Computed values

## molybdenum (Mo) [Im-3m], Mn-O pair (Mn on Mo's site and interstitial O), 108-site supercell, 3.24 Å apart, sharing 2 host neighbours, O beside 4 Mo
r²SCAN results
shortest O-Mo interatomic distance: 1.94 angstrom